DFT results

* zinc-blende HgSe: PBEsol+D3(BJ) calculated bandgap energy 0.00 eV [experiment: band gap 0.0 eV (zero-gap material)]
* monoclinic Ti₃SiO₈ [#12], -2% biaxial strain parallel to (001): PBE calculated lowest direct band-gap energy E_dir 1.751 eV
* monoclinic CrKAs₂O₇ [#5], -4.5% biaxial strain parallel to (001): PBE (remark: doubtful: the cells may differ in a second way, such as a distortion that only some of them made, so their differences needn't come from the stated change) largest atomic spin magnetic moment 2.946 μB
* ZnS [P63/mmc]: r²SCAN+D3(BJ) relative energy vs. the sphalerite-type polymorph 322.2 meV per atom
* W3MoO12 [I4mm], -1.5% biaxial strain in the (100) plane: PBEsol (remark: doubtful) average electron effective mass 0.23 m_e
* orthorhombic TaTiC [#74], +2.25% biaxial strain parallel to (001): PET-OMAD-S (machine-learned potential) volume 13.4 Å3/atom
* tetragonal ordered Hf₀.₅Zr₀.₅O₂ [#115], -1.5% biaxial strain parallel to (001): LDA volume 10.4 Å3/atom
* monoclinic ordered Mg₀.₅Hg₀.₅WO₄ [#3]: PET-OMat-S (machine-learned potential) lowest optical phonon frequency at Γ (imaginary shown as negative) 78.71 cm^-1